Simulation summary

1. AsIn₄PSb₂ (#6), uniaxially strained by -1% along [100]: PET-OMAD-S (machine-learned potential) E_strain 0.369 meV/atom, axial stress under uniaxial loading (tensile positive) -0.364 GPa